Calculated properties

DFT-r2SCAN predicts that Li substituting for Al in Pt3Al in I4/mcm (25% Li) has an a-axis length of 5.495 Å, a c lattice constant of 7.741 Å, an average of the 12 shortest interatomic distances from the doping site of 2.748 Å and a relative variation of the volume per atom of -0.994 %.
r2SCAN+rVV10 predicts that Pt substituting for Pb in rock-salt PbSe in Fm-3m (6.25% Pt) has an a-axis length of 6.091 Å, an average of the 6 shortest interatomic distances from the doping site of 2.733 Å and a relative variation of the volume per atom of -2.414 %.
DFT-PBEsol gives Mo_Hf in Hf₂Co₃NiSi₄ in P4̄m2, #115 (1 in 8) an a-axis length of 3.669 Å, a c lattice constant of 9.609 Å, an average of the 16 shortest interatomic distances from the doping site of 2.915 Å and a relative variation of the volume per atom of -0.849 %.
DFT-r2SCAN gives AuCu₂Al₃ in P4/mmm, #123 an a-axis length of 3.203 Å, a c lattice constant of 8.289 Å, a density of 7.910 g/cm^3, a mean nearest-neighbour (NN) spacing of 2.636 Å and an Au–neighbour distance averaged over the 14 closest atoms of 2.869 Å.